First-principles data

Crystal; Symmetry; System; Theory; Remark; Result; experimental value
omega-phase Ti; -; ε_[0001] = +0.5%, uniaxial; rMS-RPBEl; -; calculated VBM–CBM gap 0.00 eV; unstrained Ti (P63/mmc): band gap 0 eV (a metal, no gap)
TaPt5; P-62m; -; r2SCAN; -; density of states within about 0.2 eV of the Fermi energy 0.654 states/eV per atom; -
CuCr2IO6; R3; -; HSE06; -; largest on-site spin moment 2.590 μ_B; -
BaP3; P2_1/c; -; revTPSS; doubtful; average electron effective mass 0.76 m₀; -
SrGeBr6; Fm-3m; -; PBEsol+D3(BJ)-ATM; -; softest optical mode frequency at q = 0 (negative if unstable) -45.52 cm-1; -
NbCo2; P6_3/mmc; +1.6% equibiaxial strain in (0001), other strain components zero; PBEsol+DMFT; -; "largest lasting magnetic moment of any d shell in the paramagnetic regime 0.376 μ_B; instantaneous d-shell moment (maximum over sites) 1.758 μ_B; quasiparticle mass enhancement 1.460"; -
CdTiO3; Pnma; under uniaxial strain of +1.6% in the [001] direction, other dimensions fixed; M08-SO; -; "lowest photon energy hν with α ≥ 10 μm⁻¹ 7.120 eV; R at 589 nm 11.99 %; refractive index at a wavelength of 589 nm 2.059; extinction coefficient at 589 nm 0.000; refractive index at a wavelength of 193 nm 2.592; extinction coefficient at 193 nm 0.000"; -
V3Cr3Sb2; R32; at 10 GPa; r2SCAN; -; "cell parameter a 6.714 Å; unit-cell parameter c 8.238 Å; crystallographic density Dx 8.556 g/cm³; average nearest-neighbor distance 2.440 Å; shortest bond length from Sb to its first coordination sphere 2.636 Å; d_max from Sb to its first coordination shell 2.678 Å"; -
CrRh3; Pm-3m; biaxially strained by +2% in the (001) plane; MACE-MPA-0 (machine-learned potential); -; "elastic strain energy 14.62 meV atom⁻¹; direction-averaged in-plane stress σip (positive for tension) 8.007 GPa"; -
Ga2TeSe4; I4/m; ε_[001] = -1%, uniaxial; PET-MAD-S 1.6 (machine-learned potential); -; "elastic strain energy 0.583 meV atom⁻¹; axial stress under uniaxial loading (tensile positive) -0.703 GPa"; -
HCl; Pnma; at 3 GPa; HSE06+D3; -; average electron effective mass 0.80 m₀; -
NbRh; P2/m; -; SCAN; -; enthalpy of formation -0.48 eV per atom; -
W6PtRh; P4/mmm; P = 4.5 GPa; LDA (VWN); -; density of states within about 0.2 eV of the Fermi energy 0.890 states/eV per atom; -
Pb3Cd3SeTe5; Cm; -; PBEsol; -; calculated VBM–CBM gap 0.00 eV; -
shcherbinaite (V2O5); -; -; rSCAN; -; reciprocal of the direction-averaged inverse hole effective mass 2.508 m₀; -
Sr2Ti2Sb2OF2; I4/mmm; -; PBEsol; without LO-TO splitting; ω_max(Γ) 503 cm-1; -
Cs6RbKCu4P4; Cm; -; HSE06; doubtful: it includes the strain energy of another functional's geometry; enthalpy of formation -0.33 eV per atom; -
SrAuIn; Pnma; -; r2SCAN; -; Debye temperature from elastic wave velocities 176.1 K; -
Co6Ni2AgAl6; Fmmm; -; N12; doubtful: it includes the strain energy of another functional's geometry; enthalpy of formation -0.36 eV per atom; -
CCl2F3I; Cmce; -; Hartree-Fock; -; calculated smallest valence-to-conduction band gap at the same k-point 10.42 eV; -
Ga3AlTeSe3; P3m1; biaxially strained by +0.5% in the (0001) plane; r2SCAN+D3(BJ); -; V/N 26.3 Å³/atom; -
V2Se3Te; P-6m2; -; r2SCAN+rVV10; -; "crystallographic density Dx 5.870 g/cm³; average nearest-neighbor distance 2.552 Å; cell parameter a 3.403 Å; unit-cell parameter c 26.31 Å; average nearest-neighbor distance at the 6-coordinate V site 2.552 Å"; -
YAgCuCd; F-43m; -; WC; -; V/N 18.9 Å³/atom; -
Au6Sn5; C2/c; -; SG4; -; density of states within about 0.4 eV of the Fermi energy 0.373 states/eV per atom; -